Calculated properties

With RPBE//r2SCAN+rVV10, we obtain for the etch step (*N)SiF3 + HF(g) + HF(g) → *NH + HF(g) + SiF4(g) (HF breaking the last Si-N back bond, with a second HF as the proton's relay; once the site has reacted with 2 HF) on a-Si3N4 with 4.3 NH2/nm² and 4.3 NH/nm² (at the Si that starts bonded to F at 1.57, F at 1.58, F at 1.59 and N at 1.68 Å, whose 1.68 Å bond breaks, 1.16 nm² cell) (remark: r2SCAN+rVV10 missed its lab check on barriers; a barrierless path may exist; a higher saddle may lie on the way; its edge-sharing tetrahedra may be unusually reactive; one patch of a glass that a learned potential made; one site of one small amorphous model; the reference surface relaxed to a lower form; the saddle covers only a later part of the step; the surface is metastable, as it has a lower form) a transition-state energy relative to the separated reactants of 0.03 eV.